With scalar-relativistic ωB97M-V, we obtain for an isolated pair of neutral Kr and Os atoms (lowest electronic state found, relative to the separate atoms) (remark: not checked against measurements) an interaction energy (0.8 Å apart) of 577.2 eV, an interaction energy (0.9 Å apart) of 358.6 eV and an interaction energy (1 Å apart) of 226.6 eV.